First-principles data

With LC-ωPBE-D3(BJ)/SMD//B3LYP-D4, we obtain for the hydrolytic cleavage in water of the germanium–hydrogen bond of germanium modeled as a GeH(GeH3)F–H cluster (pure water, 3 explicit water molecules added, via the associative pathway) (remark: this method missed its lab check) a Gibbs free energy of the reactant complex relative to the separated reactants at 25 °C of 21.4 kJ mol⁻¹, a ΔG of the adduct intermediate with respect to the separate reactants at 25 °C of 16.7 kJ mol⁻¹, a Gibbs free energy of TS2 (Ge–H cleavage and 4 H transfers) relative to the separated reactants at 25 °C of 140.1 kJ mol⁻¹ and a free energy of the product complex with respect to the isolated reactants at 25 °C of 1.7 kJ mol⁻¹.
With r2SCAN+rVV10, we obtain for an isolated Ru adatom on one Ir layer pseudomorphic with Cu(111) (remark: functionals disagree on its spin; the added element's arrangement is assumed) a nearest Ir neighbor distance at the minimum-energy binding site of 2.40 angstrom, an elevation above the unadsorbed surface's outermost atom at the energetically lowest site of 2.54 angstrom, an atoms-in-molecules (AIM) charge at the lowest-energy site of 0.27 e and an absolute Hirshfeld spin moment of the adatom at its most stable site of 1.12 μB.
Calculations on the gas-phase reaction RuO4 + B(OH)(OSiH3)2 → RuO3(OB(OSiH3)2)(OH) (second reactant: a molecular model of boron's hydroxyl; surface modeled: silica) with transition-state theory with Eckart tunneling on ωB97M-V//ωB97X-D3(BJ) (remark: not checked against measurements) yield a log10 k_HPL at 100 °C (k in cm³/molecule/s) of -31.9, a log10 k_HPL at 200 °C (k in cm³/molecule/s) of -28.3, a log10 k_HPL at 300 °C (k in cm³/molecule/s) of -25.8 and a log10 k_HPL at 400 °C (k in cm³/molecule/s) of -24.1.
With r2SCAN meta-GGA, we obtain for the Σ57 (558)[1-10] symmetric tilt grain boundary in bcc Ta (remark: may depend on the cell's size) a minimum Ta-Ta internuclear distance of 2.56 angstrom.
With r2SCAN+rVV10, we obtain for SiH2(NHtBu)2 adsorbed on TiN(111), with a full layer of O in the places of the next N (molecular adsorption, coverage 0.68 nm⁻²) (remark: an idealized termination; at best metastable, as a reacted form is lower in r2SCAN+rVV10; a bond of the surface opens) a minimum N-Ti distance between adsorbate N and surface Ti of 2.12 angstrom, a smallest H-acceptor separation among adsorbate-donated N-H···O hydrogen bonds of 2.17 angstrom, a largest Si-N bond length change, adsorbed minus free molecule of 0.138 angstrom, a largest C-N bond length change, adsorbed minus free molecule of 0.057 angstrom and a largest N-H bond length change, adsorbed minus free molecule of 0.015 angstrom.
Calculations on a metal with a share of the trapped electrons at an O vacancy (charge 0) in InGaZnO4 (amorphous, low density, 5.24 g/cm³) with LAK on r2SCAN geometries (remark: such values missed their lab check, which had only other elements; a learned potential made the glass; some sites include a lasting rearrangement of the glass) yield a ¹¹⁵In C_Q magnitude (mean of 19 In sites) of 331 MHz, a ¹¹⁵In C_Q magnitude (min. of 19 In sites) of 173 MHz, a ¹¹⁵In nuclear quadrupole coupling constant C_Q (absolute value, maximum over 19 indium sites) of 511 MHz, a 1σ spread in the magnitude of C_Q(¹¹⁵In) across 19 In sites of 81 MHz, an absolute value of C_Q(¹¹⁵In), averaged over the 9 sites with 3-fold oxygen coordination of 360 MHz and an absolute value of C_Q(¹¹⁵In), averaged over the 9 sites with 4-fold oxygen coordination of 283 MHz.
Calculations on the gas-phase dissociative electron attachment e⁻ + Ir(acac)2 → Ir(acac)⁻ + acac (acac: acetylacetonato) with PBE0-D3(BJ)//ωB97X-D3(BJ) (remark: not checked against measurements; a ground state's spin is unsure) yield a thermodynamic threshold (T = 0 K) of 4.36 eV.
Calculations on Gd-doped wurtzite AlN with Gd on 8.33% of cation sites (film orientation (0001), -1% biaxial strain, single quasi-random Al44Gd4N48 supercell, mono-domain) with DFT-LDA (remark: the same calculation in r2SCAN+rVV10 missed its lab check) yield a d33,eff of a clamped film along the film normal of 4.52 pm/V.
Calculations on the gas-phase reaction SiH3(OEt) → SiH3 + OEt with a collision-limit estimate on CCSD(T)//PBE0-D3(BJ) (remark: not checked against measurements) yield an upper bound on log10(k∞/s⁻¹) at 200 °C of -32.1, an upper bound on log10(k∞/s⁻¹) at 300 °C of -23.2 and an upper bound on log10(k∞/s⁻¹) at 400 °C of -16.9.
Calculations on SiH4 adsorbed on bare Si0.5Ge0.5(100), with buckled dimers (p(2×2)) (coverage 0.82 per nm², intact) with HSE06-D3//r2SCAN+rVV10 (remark: the same calculation in r2SCAN+rVV10 missed its lab check; one random arrangement of the alloy) yield a ΔE_ads (negative means binding) of -0.56 eV.
With PBE0-D3(BJ)//ωB97X-D3(BJ), we obtain for the gas-phase dissociative electron attachment e⁻ + MoF4(OH) → MoF4⁻ + OH (remark: not checked against measurements) a thermodynamic threshold (T = 0 K) of 0.95 eV.
With r2SCAN-D4//ωB97X-D3(BJ), we obtain for the gas-phase addition MoO2Cl2 + HCHO → Mo(HCOO)(OH)Cl2 (remark: not checked against measurements) a 298 K reaction enthalpy of -17.2 kJ mol⁻¹.
With DFT-LDA, we obtain for orthorhombic Pca2_1 Hf0.5Zr0.5O2:Y (6.25% of cation sites) with compensating vacancies on 1.56% and additional uncompensated vacancies on 3.12% of the O sites (fully relaxed, single Hf15Zr15Y2O61 SQS) (remark: not checked against measurements) a Hill-averaged bulk modulus of 215 GPa and a Hill average of the shear modulus, μH of 99 GPa.
With r2SCAN meta-GGA, we obtain for Si at the Ga position complexed with Li at the Ga position in gallium(III) nitride (charge -1, Cs symmetry, local vibrational mode: the 2nd highest of 5 found about its light atoms, mainly a stretch of N-Si) (remark: further local modes may be missing; may lie within the host's longitudinal optical band) a normalized kinetic energy distribution (KED) weight in the mode for a neighboring N atom 1.79 Å away from the defect's Si of 0.29, a fraction of the mode's kinetic energy on a nearby N atom (larger contribution of 2 such atoms) of 0.14, a fractional contribution of the defect's silicon atom to the kinetic energy of the mode of 0.14, a squared amplitude of the normalized mass-weighted eigenvector on a nearby N atom (smaller value of 2 such atoms) of 0.07, a fraction of the mode's kinetic energy on an N atom 1.80 Å from the defect's Si (larger fraction of 2 such atoms) of 0.05 and a mode kinetic energy fraction on N at 1.80 Å from the defect Si atom (lower value of 2 such neighbors) of 0.04.
With RPBE//rev-vdW-DF2, we obtain for the surface reaction MoOCl4_ads → MoOCl3_ads + Cl_ads on Mo(110) with 3.6 × 10¹⁴ cm⁻² of preadsorbed C2H5 (slab cell with a surface area of 1.12 nm²) (remark: the layer rearranges into a higher form than its reference, and a lower one may exist; the top lies below the separated reactants or products) a saddle-point energy with respect to the gaseous reactant of -2.86 eV.
Calculations on silicon (space group No. 227) (relaxed [111] tensile loading at a fixed hydrostatic pressure of 8 GPa, with the pressurized crystal as the stress and strain reference) with GGA-PBEsol yield a tensile Cauchy stress σ at a strain of 15% of 24.5 GPa, a tensile Cauchy stress σ at a strain of 17.5% of 26.4 GPa, a tensile Cauchy stress σ at a strain of 19.2% of 26.8 GPa, a tensile Cauchy stress σ at a strain of 20% of 26.8 GPa, a tensile Cauchy stress σ at a strain of 21.2% of 26.2 GPa and a tensile Cauchy stress σ at a strain of 21.9% of 25.8 GPa.